r2SCAN+SOC run on hexagonal Zr2PtGa3 (P63/mmc, no. 194), neutral interstitial B atom (B_i), 36-atom cell, from the pure elements (remark: doubtful: it includes the strain energy of another functional's geometry) finished: E_f = 1.82 eV
HSE06 run on orthorhombic Mo2Rh5Co (Amm2, no. 38), neutral Mo-site vacancy (V_Mo) (site 2 of 2), 32-atom cell, from the pure elements (remark: doubtful: it includes the strain energy of another functional's geometry) finished: E_f = 2.39 eV
SevenNet-0 (machine-learned potential) run on RhTeBr, neutral Rh-site vacancy (V_Rh) in a sheet, 36-atom cell, from the pure elements (remark: doubtful) finished: E_f = 0.97 eV
PET-OMat-S (machine-learned potential) run on orthorhombic Hf2ZrRhAu2Al3 (Amm2, no. 38), neutral Hf on the Au site (Hf_Au), 36-atom cell, from the pure elements finished: E_f = 3.17 eV
r²SCAN run on trigonal LuCuZnAs2 (P3m1, no. 156), neutral native Cu interstitial (Cu_i), 30-atom cell, from the pure elements finished: E_f = 1.70 eV
r²SCAN run on rhombohedral BaSrZn2 (R3m, no. 160), neutral Zn-site vacancy (V_Zn) (site 1 of 2), 28-atom cell, from the pure elements finished: E_f = 0.88 eV
SevenNet-l3i5+D3(BJ) (machine-learned potential) run on orthorhombic KNbO3, neutral interstitial C atom (C_i), 30-atom cell, from the pure elements finished: E_f = 4.72 eV
HSE06 run on orthorhombic Mg3Al13 (Amm2, no. 38), neutral Al-site vacancy (V_Al) (site 7 of 7), 32-atom cell, Mg-rich (remark: doubtful: it includes the strain energy of another functional's geometry) finished: E_f = 0.88 eV
PBEsol run on trigonal Sc2Se (P-3m1, no. 164), neutral Sc-site vacancy (V_Sc), 27-atom cell, Se-rich finished: E_f = 0.36 eV
PET-OMat-S (machine-learned potential) run on monoclinic PbSnSSe (P21/m, no. 11), neutral Sn-site vacancy (V_Sn), 32-atom cell, from the pure elements finished: E_f = 1.03 eV
r2SCAN+D4 run on tetragonal RaSr2F6 (I4/mmm, no. 139), neutral Ra-site vacancy (V_Ra), 36-atom cell, from the pure elements finished: E_f = 14.12 eV
LDA run on cubic RhPdNiAl (F-43m, no. 216), neutral Ni on the Pd site (Ni_Pd), 32-atom cell, from the pure elements (remark: doubtful) finished: E_f = 0.47 eV